Simulation summary

Ga₂LaS₆Y in R32, at 15 GPa
functional: HSE06@PBE
computed band gap: 1.6 eV

CaLiP in P-62m, +1% biaxial strain in the (0001) plane
functional: HSE06@PBE
computed band gap: 2.3 eV

MgF2 in R-3m
functional: r²SCAN+rVV10
computed band gap: 7.5 eV
experimental value: MgF2 (P42/mnm): band gap 12.2 eV

Li2H2PCl in Amm2
functional: r²SCAN+D3(BJ)
computed band gap: 0.0 eV

Sc2AlGaO6 in R3
functional: DFT (LDA)
computed band gap: 4.3 eV

spinel O₄Rh₂Zn
functional: LDA+U
computed band gap: 0.8 eV
experimental value: band gap 2.2 eV (spinel, approximate)

S₄SnTi in P-3m1, +1.6% biaxial strain in the (0001) plane
functional: DFT (LDA)
computed band gap: 0.0 eV

Zn2GaAl3O8 in R-3m
functional: HSE06@PBE
computed band gap: 5.5 eV

GeO₄Si in Cc, +1.6% biaxial strain in the (001) plane, other dimensions held
functional: DFT-r2SCAN
computed band gap: 4.7 eV

tetragonal perovskite O₃PbTi
functional: PBE0
computed band gap: 3.7 eV

O₆Si₂Sn in C222, on the lattice of GeSi2O6
functional: revPBE
computed band gap: 3.7 eV

Mo₃S₆Te₂W in Imm2
functional: DFT-HSE06
computed band gap: 0.7 eV

GeO₄Sn in Cmmm, +1% uniaxial strain along [100]
functional: HSE06@PBE
computed band gap: 2.3 eV

B₃GaN₂P₂ in Amm2
functional: DFT-r2SCAN
computed band gap: 0.0 eV

HgMnO₄Pb₂ in P4/mmm, at 5 GPa
functional: DFT-PBE
computed band gap: 0.2 eV

InGa2P3 in P3m1, -2% uniaxial strain along [0001]
functional: HSE06@PBE
computed band gap: 1.8 eV